DFT results

## amorphous AlOF, ligand transfer F* + Ga(CH3)3 → CH3* + GaF(CH3)2, which hands CH3 to a top Al atom (originally bonded to 4 F and 2 O), 1.39 nm² cell
r2SCAN+rVV10 results
remark: not checked against measurements; one site of one small amorphous model; the starting site has a lower form
energy of the most strongly bound state found (relative to the separated reactants): -1.62 eV

## (112̄0)-oriented α-AlF₃, ligand transfer F* + AlCl(CH3)2 → CH3* + AlFCl(CH3), which hands CH3 to a top Al atom (originally bonded to 5 F), periodic surface cell, 1.39 nm² in area
HSE06-D3(BJ)//r2SCAN+rVV10 results
remark: not checked against measurements
energy of the most strongly bound state found (relative to the separated reactants): -3.01 eV
reaction energy (from the most strongly bound state found to the separated products): 2.85 eV

## (011̄2) InF₃ surface, ligand transfer F* + SiBr4 → Br* + SiFBr3, which hands Br to a top In atom (originally bonded to 6 F), periodic surface cell, 1.17 nm² in area
rev-vdW-DF2//r2SCAN+rVV10 results
remark: not checked against measurements
energy of the most strongly bound state found (relative to the separated reactants): -1.39 eV
reaction energy (from the most strongly bound state found to the separated products): 0.38 eV